Task: estimate the a constant relaxation time in r2SCAN with spin-orbit coupling result for BaCaGe (space group P4/nmm) (temperature: 300).
Answer: Seebeck coefficient without doping at 300 K -211 μV/K

Q: What does a constant relaxation time in r2SCAN with spin-orbit coupling give for CaHgSn (space group P6_3mc) (temperature: 300)?
A: The Seebeck coefficient without doping at 300 K is -34 μV/K.

Task: estimate the a constant relaxation time in PBEsol with spin-orbit coupling result for HoAlSiO (space group P4/nmm) (temperature: 300).
Answer: Seebeck coefficient without doping at 300 K 44 μV/K

Q: What does a constant relaxation time in PBE with spin-orbit coupling give for Hf2BrCl (space group R3m) (temperature: 300)?
A: The Seebeck coefficient without doping at 300 K is -47 μV/K.

Task: estimate the a constant relaxation time in r2SCAN with spin-orbit coupling result for Bi2Sb2Te3 (space group R-3m) (temperature: 300).
Answer: Seebeck coefficient without doping at 300 K 2 μV/K

Q: What does a constant relaxation time in r2SCAN with spin-orbit coupling give for Li4ThGe2 (space group R-3m) (temperature: 300)?
A: The Seebeck coefficient without doping at 300 K is -7 μV/K.

Task: estimate the a constant relaxation time in r2SCAN with spin-orbit coupling result for CaAuAs (space group F-43m) (temperature: 300).
Answer: Seebeck coefficient without doping at 300 K -65 μV/K